formula; space group; system; functional; result
Ta2Zr2C3; C2/m, no. 12; at 1.5 GPa; r2SCAN; near-Fermi-level density of states (DOS, window half-width ≈ 0.2 eV) 0.279 states/eV per atom
ordered Sn0.4Si0.2Ge0.4; R3m, no. 160; under biaxial strain of -2.4% in the (0001) plane; TM; near-Fermi-level density of states (DOS, window half-width ≈ 0.2 eV) 0.140 states/eV per atom
SrCoCuZn; R3m; on the lattice of SrPdCuZn; r2SCAN; "near-Fermi-level density of states (DOS, window half-width ≈ 0.2 eV) 0.587 states/eV per atom; average v_F 4.446 10⁵ m/s; near-E_F spin polarization -34.07 %; largest atomic spin magnetic moment 1.812 μB"
AlWMo4; C2/m, no. 12; under biaxial strain of -2% in the (001) plane; r2SCAN; "near-Fermi-level density of states (DOS, window half-width ≈ 0.2 eV) 0.508 states/eV per atom; mean in-plane stress (negative in compression) -9.532 GPa"
GaAu3; Immm, no. 71; -; r2SCAN; "near-Fermi-level density of states (DOS, window half-width ≈ 0.2 eV) 0.223 states/eV per atom; average v_F 9.210 10⁵ m/s"
ordered Fe3Sn0.5Si0.5; P4/mmm, no. 123; +1.2% uniaxial deformation along [110]; PBEsol; "near-Fermi-level density of states (DOS, window half-width ≈ 0.2 eV) 0.802 states/eV per atom; near-E_F spin polarization -24.56 %; largest atomic spin magnetic moment 2.607 μB; strain-induced change in total energy 0.617 meV per atom; applied uniaxial stress (σ > 0 for tension) 1.087 GPa"
AlAuNb2; I4/mmm, no. 139; -; HSE06; "near-Fermi-level density of states (DOS, window half-width ≈ 0.2 eV) 0.452 states/eV per atom; average v_F 5.702 10⁵ m/s"
Ni4FeMn3; I4/mmm, no. 139; -; r2SCAN; "near-Fermi-level density of states (DOS, window half-width ≈ 0.2 eV) 0.500 states/eV per atom; near-E_F spin polarization -47.59 %; largest atomic spin magnetic moment 3.688 μB"
GaZnAgIr; F-43m, no. 216; -; LDA; "near-Fermi-level density of states (DOS, window half-width ≈ 0.2 eV) 0.376 states/eV per atom; average v_F 8.220 10⁵ m/s; polycrystalline shear modulus in the Voigt-Reuss-Hill approximation 43.99 GPa; Hill-averaged Young's modulus 122.9 GPa; c11 212.9 GPa; c12 191.2 GPa"
A15 Ti3Sb; -; under biaxial strain of -1.6% in the (001) plane; r2SCAN; "near-Fermi-level density of states (DOS, window half-width ≈ 0.2 eV) 1.562 states/eV per atom; strain-induced change in total energy 7.704 meV per atom; mean in-plane stress (negative in compression) -4.230 GPa"
Cu3ScO6; Cmmm, no. 65; -1.5% uniaxial deformation along [010], cell otherwise fixed; r2SCAN; "near-Fermi-level density of states (DOS, window half-width ≈ 0.2 eV) 0.649 states/eV per atom; strain-induced change in total energy 2.771 meV per atom; applied uniaxial stress (σ > 0 for tension) -5.361 GPa"
AlErSi2; P-3m1, no. 164; -; r2SCAN+SOC; "near-Fermi-level density of states (DOS, window half-width ≈ 0.2 eV) 0.970 states/eV per atom; largest atomic spin magnetic moment 2.702 μB; highest atom-resolved orbital moment m_L in absolute value 0.956 μB"
CoRu3W4; I4/mmm, no. 139; -; PBEsol; near-Fermi-level density of states (DOS, window half-width ≈ 0.2 eV) 0.920 states/eV per atom
GaInNSb; P3m1, no. 156; at 12 GPa; optB88-vdW; near-Fermi-level density of states (DOS, window half-width ≈ 0.2 eV) 0.277 states/eV per atom
Ru3YB2; P6/mmm, no. 191; in the URu3B2 lattice; PBEsol; near-Fermi-level density of states (DOS, window half-width ≈ 0.2 eV) 0.604 states/eV per atom
Tl6Pd; P4/mmm, no. 123; in the PdIn6 lattice; PBEsol; near-Fermi-level density of states (DOS, window half-width ≈ 0.2 eV) 0.512 states/eV per atom